Computed values

Task: estimate the HSE06, as a correction to r2SCAN result for a (100)-oriented surface of HfGa3LaCa2Si2O14 (C2, #5) (against: SiC).
Answer: IP_HSE06 8.30 eV and HSE06 electron affinity 2.44 eV

Task: estimate the DD-r2SCANH with spin-orbit coupling result for GaMg2AgSe4 (Pmn2_1, #31).
Answer: theoretical energy gap 3.0 eV

Task: estimate the r2SCAN result for Zr3O (C2/m, #12).
Answer: shear modulus 37 GPa and elastic modulus 102 GPa

Q: What does rev-vdW-DF2 give for titanium triselenide (P2_1/m, #11)?
A: The mean atomic volume is 21 Å3/atom.

Q: What does r2SCAN give for Al2Ru2NdCaB (I4mm, #107) (remark: 4f moments left out)?
A: The total magnetic moment per atom is 0.0 μB/atom.

Q: What does r2SCAN give for Cr3Co2O12 (Ia-3d, #230) (no spin)?
A: The E_f is -1.5 eV/atom.

Task: estimate the r2SCAN+U result for Mn3Zn2O8 (P4_332, #212).
Answer: maximum on-site magnetic moment 2.55 Bohr magnetons, net magnetization 0.77 T and energy by which FM order is favored over the best competing order 2 meV per magnetic atom

Task: estimate the r2SCAN result for the (021) surface of LiCaCuSi (Pmmn).
Answer: surface formation energy 0.8 J m-2

Task: estimate the HSE06 result for Sn2YRbO6 (P2_1/c, #14).
Answer: theoretical smallest direct band-gap energy Eg,dir 2.90 eV

Q: What does r2SCAN+rVV10 give for La11Ni8Sb11 (C2)?
A: The compression modulus is 77 GPa.

Task: estimate the DD-RSH-CAM with spin-orbit coupling result for SiTeS (P2_1/c, #14).
Answer: theoretical minimum direct energy gap less the fundamental gap with the dielectric-dependent range-separated hybrid DD-RSH-CAM 0.11 eV

Task: estimate the r2SCAN result for Ga2InF9 (P-3c1, #165).
Answer: mean atomic volume 12 Å3/atom

Q: What does r2SCAN give for the (231) surface of ReIr4 (I4/m)?
A: The electron work function is 5.1 eV.

Q: What does r2SCAN give for a (100)-oriented surface of TaAlCaSrO6 (I-4, #82)?
A: The surface formation energy is 1.5 J m-2.

Q: What does r2SCAN give for VTaTi2HfC5 (Cm, #8)?
A: The mean atomic volume is 11 Å3/atom.

Task: estimate the r2SCAN result for Ta2TiLu2Si4 (Pnma, #62).
Answer: E_f -0.8 eV/atom

Task: estimate the r2SCAN, of the electrons alone, at long wavelengths result for TiSc2O5 (P1, #1).
Answer: optical birefringence 0.034 and index of refraction 2.084

Q: What does r2SCAN give for a (112)-oriented surface of L10 platinum manganese?
A: The surface formation energy is 2.1 J m-2.

Task: estimate the HSE06 result for Sn2K3CsCl8 (P1, #1).
Answer: theoretical smallest direct band-gap energy Eg,dir 4.14 eV and theoretical energy gap including spin-orbit interaction 3.81 eV

Q: What does r2SCAN give for Ga2Rh3Li (P-3m1, #164)?
A: The shear modulus is 90 GPa and the elastic modulus is 232 GPa.

Q: What does r2SCAN+rVV10 give for Sc4GeSi2Te (Cmcm, #63)?
A: The E_f is -1.0 eV/atom.

Task: estimate the r2SCAN result for a (210)-oriented surface of W2NbB (P4_2/n, #86).
Answer: electron work function 3.8 eV

Task: estimate the r2SCAN result for Ra3Hf8N12 (P-3m1).
Answer: E_f -1.6 eV/atom

Q: What does r2SCAN give for a (10-4)-oriented surface of Hf3BN (P2_1/m, #11)?
A: The surface formation energy is 2.5 J m-2.